Calculated properties

* otherwise Cl-covered Si(001)-2×1, reaction Ga(CH3)3(g) → Ga(CH3)2* + CH3* (dissociative adsorption) at the two atoms of one dimer (bare Si and bare Si), 2.36 nm² cell: HSE06-D3(BJ)//r2SCAN+rVV10 with a ωB97M-V cluster correction (remark: not checked against measurements) E_ads before reaction (negative = bound) -1.29 eV, final-state energy referenced to the separated reactants -3.17 eV
* As_Si at the coincidence-site-lattice interface between Si-terminated NiSi2(111) and N-terminated TiN(111), area per solute 0.88 nm², supercell with 7:12 surface cells, rotation angle 10.9°, in-plane strains in TiN of -2.8% and -2.8%: RPBE (remark: the same calculation in r2SCAN missed its lab check; an idealized interface, with no sites tried inside the TiN; the conductor would break within itself first; the fracture surfaces are metastable) solute-induced change in the work of separation per solute atom in the Rice-Wang model, solute on the NiSi2 side after fracture (negative = embrittling) -1.25 eV
* Mg substituting on the Al site at the (211) twin interface in the θ phase CuAl2, A = 0.74 nm² per solute: DFT (r2SCAN) (remark: not checked against measurements) ΔE_seg for the lowest-energy segregation site, bulk CuAl2 substitutional reference (negative = attractive) -0.30 eV
* TiN (space group Fm-3m), (332) surface, unreconstructed, vicinal to Ti-ended (111), lowest-energy edge termination in PBEsol at midway chemical potentials, whose least coordinated atom is Ti with 3 neighbours, with 0.67 more N atoms per period than the crystal and its terraces would have: r2SCAN+rVV10 on rescaled PBEsol geometries (remark: not checked against measurements; run without spin, though a magnetic state lies lower) γ_surf (chemical potentials midway between the pure elements' limits) 4.01 J/m²
* orthorhombic IrSi (iridium silicide) (space group Pnma, #62), MnP-type phase, cell edges b < a < c, stretched along [100] with zero transverse and shear stresses: DFT (r2SCAN) stored elastic energy at 6.2% elongation 57.3 meV/atom, stored elastic energy at 7.5% elongation 73.3 meV/atom
* cubic ordered Mg0.25Zn0.75Se (space group P-43m, #215), Sc atom occupying a Zn lattice site (Sc(Zn)), chemically ordered alloy, elemental reservoirs (Δμi = 0 for all species): r2SCAN with HSE06 band edges (remark: not checked against measurements) ΔHf (EF = E_VBM + Eg/2) -1.90 eV, equilibrium charge state for a mid-gap Fermi level 1 e
* monoclinic HfO2 (space group P21/c), Ca on Hf's site next to W on Hf's site, charge -1, spin 1/2, about C1 symmetry, nucleus: O with 1 W at 1.91 Å, 1 Hf at 2.03 Å and 1 Ca at 2.22 Å, 1.91 Å from the atom with the most spin: r2SCAN on HSE06 geometries (remark: in a test radical the isotropic part was over 25% off the all-electron value) Fermi contact hyperfine coupling a_iso of ¹⁷O -0.24 MHz, ¹⁷O anisotropic hfi parameter (A∥ − a)/2 -4.03 MHz
* dissociation step *CCHCHCHC → *CHCHC + *CHC on the (100) facet of Ir: RPBE//rev-vdW-DF2 ETS − EIS, with the adsorbed reactant as initial state 1.20 eV
* zinc blende Si0.5Ge0.5, interstitial Cu (Cu(i)), ordered compound, not a random alloy, M_tot(q = +1) = 0 μB, M_tot(q = 0) = 1 μB: HISS (remark: such barriers missed their lab check, and real ones can be far lower) classical electron trapping barrier from configuration-coordinate potential energy curves, defect charge +1 before capture 0.80 eV, Marcus barrier for conduction-band electron capture by the +1 charge state 0.42 eV
* amorphous Ga-Zn oxide (Ga:Zn = 1:2), O atom (neighbours Ga at 1.80 Å (which has 4 O), Zn at 1.88 Å (4 O), Zn at 1.93 Å (5 O)), defect-free, quenched sample 2, 1 eV broadening, energy scale calibrated to ZnO's measured peak: r2SCAN with half a core hole (remark: not checked against measurements; a learned potential made the glass) O K-edge XAS cross section at the maximum of the sole peak 1.28 Mb
* bare Rh(111) surface, surface Rh atom (bonded to 9 Rh, and to W of the adsorbate; level with the adsorbate-free surface's top heavy atom) beside intact adsorbed WOCl4, surface concentration Γ = 1.01 nm⁻²: r2SCAN+rVV10 (remark: partly dissociated, with a bond stretched by over 18%; at best metastable, as a reacted form is lower) smallest bond length d(Rh–Rh) 2.61 angstrom, longest Rh-Rh bond distance 2.76 angstrom, r(Rh_surf–W_ads) 2.45 angstrom
* amorphous indium gallium zinc oxide with an atomic ratio of In:Ga:Zn = 3:1:1, In atom (bonded to 5 O; to 6 O without the defect; 2.04 Å from the defect) at an O vacancy (charge 0; the missing O was bonded to 2 In, 1 Ga and 1 Zn; nearest metals Ga at 1.4 Å, In at 2.0 Å, In at 2.2 Å, Zn at 2.6 Å and Ga at 3.2 Å): LAK on r2SCAN geometries (remark: such values missed their lab check, which had only other elements; a learned potential made the glass; it may ionize in a larger cell) ¹¹⁵In quadrupole coupling C_Q (eQV_zz/h) 245 MHz